{"compound": "a 6-layer stack of WSe2 in AbA BcB AbA BcB CaC BcB stacking", "system": "sites lettered from the bottom, anions in capitals", "method": "rev-vdW-DF2", "remark": "not checked against measurements", "valence band maximum relative to the vacuum above [eV]": -5.072, "conduction band minimum relative to the vacuum above [eV]": -4.049}